First-principles data

amorphous Nb0.8Ti0.2O2.4–single-layer WS2 interface by r2SCAN with hybrid band edges (remark: a learned potential made the glass; this method failed its lab check) → electron barrier -0.095 eV, hole barrier 3.30 eV
Pnma NiSi(011) on F-43m CdTe(100) by r2SCAN+rVV10 with HSE06 band edges (remark: this method failed a lab check: a barrier's change between two metals on one substrate) → electron barrier 0.67 eV, hole barrier 0.63 eV